Calculated properties

compound & space group & system & functional & remark & result \\
\hline
amorphous indium-gallium oxide (1:1 In:Ga) & - & O vacancy holding two H (charge +1; as H2; the missing O was bonded to 1 In and 2 Ga; nearest metals Ga at 1.8 Å, In at 2.1 Å, Ga at 3.0 Å, Ga at 3.0 Å and Ga at 3.2 Å) & LAK on r2SCAN geometries & not checked against measurements; a learned potential made the glass; it may ionize in a larger cell; this form is never the stable one in HSE06 & In, Ga and H hyperfine-induced ESR width (SD of the full spectrum about its centre) 137.0 mT; rms EPR linewidth ΔB$_{rms}$ (whole pattern, In, Ga and H hyperfine structure, top-contributing nucleus left out) 81.6 mT; spin PR (fraction of the ~180-atom supercell) 0.043 \\
amorphous Al2O3 with 7.2 OH per nm² & - & reaction Mo(CO)6 → Mo(CO)5* + CO at a full inhibitor layer of methanethiol (bound by MeSH + OH* → CH3S* + H2O; 4.5 per nm²), less one molecule per cell,, 1.11 nm² cell & ωB97M-V//r2SCAN+rVV10 & not checked against measurements; one patch of a glass that a learned potential made; the slab has a lower form & E(separated products) − E(separated reactants) 0.43 eV \\
Mo & Im-3m & cleavage on the (211) plane, cut between atomic planes 1.29 Å apart & r2SCAN+rVV10 on r2SCAN geometries & not checked against measurements & relaxed W$_{sep}$ (1×1 cell, total for the two surfaces) 6.96 J m⁻²; sum of the unrelaxed surface energies of the two cleavage faces (γ$_1$ + γ$_2$) 7.59 J m⁻²; peak cohesive stress in unrelaxed cleavage, approximated by the stress at r2SCAN's peak-stress opening 41.2 GPa \\
single water molecule incorporated molecularly or as two hydroxyl groups in amorphous indium gallium zinc oxide (In:Ga:Zn = 4:1:1) & - & at a site beside a void where it rests at charge 0 as two hydroxyls, with O bonded to In at 2.06 Å, In at 2.18 Å, and O bonded to Zn at 1.98 Å, In at 2.10 Å & r²SCAN & a learned potential made the glass; not checked against measurements, and a related check on crystals missed; one site in one model; includes a lasting rearrangement of the glass & relative energy of the two-OH form (intact molecule taken as zero) -1.10 eV \\
amorphous gallium-zinc oxide (2:1 Ga:Zn) & - & O atom (bonded to 3 Ga; 2.67 Å from the defect) at an O vacancy holding one H (charge -1; as H on metal; the missing O was bonded to 2 Ga and 2 Zn; nearest metals Ga at 1.1 Å, Ga at 1.7 Å, Zn at 2.5 Å, Ga at 3.2 Å and Zn at 3.4 Å) & LAK on r2SCAN geometries & such values missed their lab check; a learned potential made the glass; metals trap two of the electrons, and in HSE06 such forms are almost never as stable as charge +1; includes a lasting rearrangement of the glass & C_Q(¹⁷O) 5.86 MHz \\
cubic diamond (C) & - & As interstitial (As$_{\mathrm{i}}$), defect density 1e20 cm-3, +1 charge state, 2 unpaired spins, electron-phonon scattering not included & PBEsol (partly with r2SCAN force constants) + T-matrix and Boltzmann transport & the same calculation in r2SCAN missed its lab check on dopants that give free carriers; leaves out scattering by the defect's spin or reorientation; from a small supercell, whose images affect the defect strongly & mode-averaged phonon-defect scattering rate at 4 THz with only the interatomic force constants (IFCs) perturbed 1.6 ns⁻¹; mode-averaged phonon-defect scattering rate at 6 THz with only the interatomic force constants (IFCs) perturbed 11 ns⁻¹; mode-averaged phonon-defect scattering rate at 8 THz with only the interatomic force constants (IFCs) perturbed 120 ns⁻¹; mode-averaged phonon-defect scattering rate at 12 THz with only the interatomic force constants (IFCs) perturbed 170 ns⁻¹; mode-averaged phonon-defect scattering rate at 16 THz with only the interatomic force constants (IFCs) perturbed 180 ns⁻¹; mode-averaged phonon-defect scattering rate at 24 THz with only the interatomic force constants (IFCs) perturbed 130 ns⁻¹ \\
reaction CO* → C* + O* on Ni-terminated δ-Ni2Si(100) (axes b < a < c) & - & - & harmonic transition-state theory on optB88-vdW//rev-vdW-DF2 & the same calculation in rev-vdW-DF2 missed its lab check on barriers; the surface itself rearranges; a much lower path may exist & log10 of the forward rate coefficient in s⁻¹ at 200 °C -11.8; log10 of the forward rate coefficient in s⁻¹ at 300 °C -7.8; log10 of the forward rate coefficient in s⁻¹ at 400 °C -4.9; log10 of the reverse rate constant in s⁻¹ at 300 °C, per site at unit coverages 5.2; reactive sticking coefficient at 300 °C (log10) -8.2 \\
180° domain boundary on (11$\bar{2}$0) in wurtzite CuBr & - & armchair-type inversion domain boundary, (0001) biaxial strain +3% & HSE06 on r2SCAN+rVV10 geometries & not checked against measurements; small changes of the gap are unreliable & calculated E$_{gap}$ (of a single domain, on the supercell's k-mesh) 2.2 eV; calculated E$_{gap}$ (with the walls, on the supercell's k-mesh) 2.2 eV; valence band maximum relative to that of a single domain -0.06 eV; conduction band edge relative to a single domain's -0.06 eV \\
4H-SiC & P63mc & Y on Si's site, on the 2a site with 4 C neighbours at a mean 1.88 Å & HSE06 & not checked against measurements & upper limit of the stable charge-state range 1 e; q$_{min}$ (lowest stable charge state) -1 e \\
Si–N bond cleavage in the silicon nitride cluster model Si(NH$_2$)$_2$F-NHSiH$_3$ by HF with HCl in aqueous solution & - & associative reaction path, 1 M etchant as a preformed complex, 3 added explicit waters & ωB97M-V/C-PCM//B3LYP-D4 & this method missed its lab check & G$_{rel}$ of the reactant complex (RC) at 25 °C, with the infinitely separated reactants set to zero -19.8 kJ mol⁻¹; ΔG‡(TS1) vs. separated reactants (Si–F formation + H transfer, 25 °C) -11.4 kJ mol⁻¹; ΔG of the first intermediate (adduct) vs. separated reactants at 25 °C -68.3 kJ mol⁻¹; ΔG of TS2 vs. separated reactants (H transfer, 25 °C) -51.4 kJ mol⁻¹; ΔG(IM2) relative to isolated reactants (adduct, T = 25 °C) -78.0 kJ mol⁻¹; ΔG(TS3, Si–O formation) vs. separated reactants at 25 °C -66.2 kJ mol⁻¹ \\
gas-phase ion-pair formation e⁻ + SiCl(NMe2) → Si(NMe2)⁺ + Cl⁻ + e⁻ & - & - & B2GP-PLYP-D3(BJ)//ωB97X-D3(BJ) & not checked against measurements & thermochemical threshold E$_{th}$(0 K) 7.29 eV \\
aqueous-phase Si–O bond scission by HF + H$_3$O⁺ in the SiO$_2$ model cluster SiF$_3$-OSiH$_3$ & - & associative reaction path, 1 M etchant as a preformed complex, 3 added explicit waters & ωB97M-V/SMD//B3LYP-D4 & this method missed its lab check & electronic energy of the entrance-channel complex relative to the separated-reactant asymptote -31.5 kJ mol⁻¹; TS1 electronic energy relative to infinitely separated reactants (Si-F bond forming, H transferring) -27.3 kJ mol⁻¹; electronic energy of INT1 (adduct) relative to the isolated reactants -52.5 kJ mol⁻¹; relative electronic energy of TS2 (H transfer, separated reactants as zero) -30.9 kJ mol⁻¹; electronic energy ΔE of intermediate 2 (adduct) referenced to the free reactants -36.1 kJ mol⁻¹; third-step (Si–O bond scission) transition-state electronic energy relative to the reactants at infinite separation -22.7 kJ mol⁻¹ \\
surface-bound SiN(CH$_3$)$_2$ on (10$\bar{1}$1)-oriented hexagonal MoSi$_2$ with silicon termination & - & - & RPBE//rev-vdW-DF2 & the same calculation in rev-vdW-DF2 missed its lab check & formation energy relative to CH$_4$(g), NH$_3$(g), SiH$_4$(g) and H$_2$(g) 1.34 eV \\
methylated amorphous SiO2 (a model of SiOCH), with 2.8 Si-CH3 and 1.4 OH per nm² & - & inhibitor layer of (tert-butyl)(dimethylamino)dimethylsilane (bound by SiMe2(tBu)(NMe2) + H* → SiC6H15* + C2H7N), 1.45 nm² cell & r2SCAN+rVV10 & this method missed its lab check on layers' densities and losses; one more molecule would fit; one patch of a glass that a learned potential made; the slab may have a lower form & saturation coverage θ$_{sat}$ (filled until no sites remain or further molecules gain over 0.6 eV less than the first) 0.7 molecules per nm² \\
rutile TiO$_2$ codoped with 1 Al_Ti and 1 Ta_Ti per 8 f.u. & - & epitaxial (110) film at a biaxial strain of +2%, most stable of the arrangements tested, P1 structure & r2SCAN+rVV10 & not checked against measurements; for one orientation of the dopants & effective coordination number (ECoN) of Al 5.9; max. Al displacement from ideal site 0.01 Å; average distance from Ta to its bonded neighbors 1.987 Å; length of the shortest bond to any tantalum atom 1.964 Å; effective coordination number (ECoN) of Ta 6; max. Ta displacement from ideal site 0.04 Å \\
methylated silica glass (SiCOH) with three Si atoms for every two methyl groups (simulation cell Si$_{27}$C$_{18}$O$_{45}$H$_{54}$) & - & reaction Si-O + H2 → Si-H + H-O of one molecule with one Si-O bond, for one 1.63 Å Si–O bond selected for low transition-state energy, attacked Si coordinated by 3 O and 1 C, leaving O by 2 Si, Si–O–Si angle 134° & r2SCAN+rVV10 & the glass is a bond-switching model & zero-point energy correction to the pre-reaction complex energy (relative to the free gas and the empty glass) 0.06 eV; ZPE correction to the barrier measured from the separated reactants (free gas and empty glass) 0.12 eV; ZPE correction to the reaction energy (from the gas-phase molecule and pristine glass) 0.24 eV \\